At the DFT-PBE level, HfZrSe4 [P21/m] (-3% uniaxial strain along [100]) shows a direction-averaged hole mass m_h (harmonic mean) of 0.291 m_e, an energy relative to the unstrained structure of 5.084 meV/atom and a uniaxial stress (+ tensile, − compressive) of -2.236 GPa. At the DFT (LDA) level, ordered Cd₀.₂₅Zn₀.₇₅O [#6] (remark: doubtful: the gap is so narrow that the bands may be inverted) shows a direction-averaged hole mass m_h (harmonic mean) of 0.182 m_e.